DFT-r2SCAN run on orthorhombic Mo₂C finished: Allen-Dynes logarithmic average frequency ω_ln calculated with the r2SCAN functional = 23.3 meV, London magnetic penetration depth of the defect-free crystal from r2SCAN = 55 nm, r2SCAN superconducting coherence length in the clean limit = 51 nm, Fermi-surface variation of the superconducting energy gap Δ calculated with r2SCAN = 29 %, λ⟨ω²⟩ (r2SCAN) = 783 meV²
DFT-r2SCAN run on La4Sb3 in I4/mmm finished: Allen-Dynes logarithmic average frequency ω_ln calculated with the r2SCAN functional = 6.6 meV, London magnetic penetration depth of the defect-free crystal from r2SCAN = 137 nm, r2SCAN superconducting coherence length in the clean limit = 42 nm, Fermi-surface variation of the superconducting energy gap Δ calculated with r2SCAN = 148 %, λ⟨ω²⟩ (r2SCAN) = 62 meV²
DFT-r2SCAN run on Mo2Tc in P-3m1 finished: Allen-Dynes logarithmic average frequency ω_ln calculated with the r2SCAN functional = 16.0 meV, London magnetic penetration depth of the defect-free crystal from r2SCAN = 41 nm, r2SCAN superconducting coherence length in the clean limit = 11 nm, Fermi-surface variation of the superconducting energy gap Δ calculated with r2SCAN = 30 %, λ⟨ω²⟩ (r2SCAN) = 510 meV²
DFT-r2SCAN run on scandium carbide ScC in Pmmn, #59 finished: Allen-Dynes logarithmic average frequency ω_ln calculated with the r2SCAN functional = 35.2 meV, London magnetic penetration depth of the defect-free crystal from r2SCAN = 93 nm, r2SCAN superconducting coherence length in the clean limit = 60 nm, Fermi-surface variation of the superconducting energy gap Δ calculated with r2SCAN = 71 %, λ⟨ω²⟩ (r2SCAN) = 1062 meV²
DFT-r2SCAN run on calcium tantalum nitride CaTaN₂ in R-3m, #166 finished: Allen-Dynes logarithmic average frequency ω_ln calculated with the r2SCAN functional = 18.0 meV, London magnetic penetration depth of the defect-free crystal from r2SCAN = 55 nm, r2SCAN superconducting coherence length in the clean limit = 22 nm, Fermi-surface variation of the superconducting energy gap Δ calculated with r2SCAN = 26 %, λ⟨ω²⟩ (r2SCAN) = 1296 meV²
DFT-r2SCAN run on scandium zirconium titanium nitride Sc₂ZrTiN₄ in R-3m, #166 finished: Allen-Dynes logarithmic average frequency ω_ln calculated with the r2SCAN functional = 38.1 meV, London magnetic penetration depth of the defect-free crystal from r2SCAN = 43 nm, r2SCAN superconducting coherence length in the clean limit = 193 nm, Fermi-surface variation of the superconducting energy gap Δ calculated with r2SCAN = 40 %, λ⟨ω²⟩ (r2SCAN) = 1071 meV²
DFT-r2SCAN run on Zr2O in Pnnm finished: Allen-Dynes logarithmic average frequency ω_ln calculated with the r2SCAN functional = 23.5 meV, λ⟨ω²⟩ (r2SCAN) = 257 meV²
DFT-r2SCAN run on Sr₂Pt₂Ag intermetallic in Immm, #71 finished: Allen-Dynes logarithmic average frequency ω_ln calculated with the r2SCAN functional = 8.2 meV, λ × mean-squared phonon energy = 22 meV²
DFT-r2SCAN run on terbium thorium selenide TbThSe₂ in R-3m, #166 finished: Allen-Dynes logarithmic average frequency ω_ln calculated with the r2SCAN functional = 5.0 meV, London magnetic penetration depth of the defect-free crystal from r2SCAN = 51 nm, r2SCAN superconducting coherence length in the clean limit = 143 nm, Fermi-surface variation of the superconducting energy gap Δ calculated with r2SCAN = 86 %, λ⟨ω²⟩ (r2SCAN) = 67 meV²
DFT-r2SCAN run on Na3BaTa4O12 in Im-3 finished: Allen-Dynes logarithmic average frequency ω_ln calculated with the r2SCAN functional = 33.9 meV, λ⟨ω²⟩ (r2SCAN) = 458 meV²
DFT-r2SCAN run on lithium rhodium hydride Li₆RhH₈ in Fm-3m, #225 finished: Allen-Dynes logarithmic average frequency ω_ln calculated with the r2SCAN functional = 69.1 meV, λ⟨ω²⟩ (r2SCAN) = 3879 meV²
DFT-r2SCAN run on tantalum niobium carbide TaNb₃C₄ in Pm-3m, #221 finished: Allen-Dynes logarithmic average frequency ω_ln calculated with the r2SCAN functional = 23.7 meV, clean-limit London penetration depth = 36 nm, r2SCAN superconducting coherence length in the clean limit = 37 nm, Fermi-surface variation of the superconducting energy gap Δ calculated with r2SCAN = 27 %, λ⟨ω²⟩ (r2SCAN) = 1324 meV²
DFT-r2SCAN run on primitive tetragonal HoRh₄B₄ finished: Allen-Dynes logarithmic average frequency ω_ln calculated with the r2SCAN functional = 17.7 meV, London magnetic penetration depth of the defect-free crystal from r2SCAN = 74 nm, r2SCAN superconducting coherence length in the clean limit = 16 nm, Fermi-surface variation of the superconducting energy gap Δ calculated with r2SCAN = 35 %, λ⟨ω²⟩ (r2SCAN) = 860 meV², thermodynamic critical field H_c at 0 K = 205 mT
DFT-r2SCAN run on palladium selenide Pd₃Se₄ in C2/m, #12 finished: Allen-Dynes logarithmic average frequency ω_ln calculated with the r2SCAN functional = 11.9 meV, London magnetic penetration depth of the defect-free crystal from r2SCAN = 69 nm, r2SCAN superconducting coherence length in the clean limit = 619 nm, λ⟨ω²⟩ (r2SCAN) = 101 meV²
DFT-r2SCAN run on molybdenum carbide Mo₃C₂ in C2/m, #12 finished: Allen-Dynes logarithmic average frequency ω_ln calculated with the r2SCAN functional = 19.1 meV, London magnetic penetration depth of the defect-free crystal from r2SCAN = 80 nm, r2SCAN superconducting coherence length in the clean limit = 8 nm, Fermi-surface variation of the superconducting energy gap Δ calculated with r2SCAN = 30 %, λ⟨ω²⟩ (r2SCAN) = 1091 meV²
DFT-r2SCAN run on ThRuAsO in P4/nmm, #129 finished: Allen-Dynes logarithmic average frequency ω_ln calculated with the r2SCAN functional = 13.3 meV, London magnetic penetration depth of the defect-free crystal from r2SCAN = 114 nm, r2SCAN superconducting coherence length in the clean limit = 23 nm, Fermi-surface variation of the superconducting energy gap Δ calculated with r2SCAN = 11 %, λ⟨ω²⟩ (r2SCAN) = 351 meV²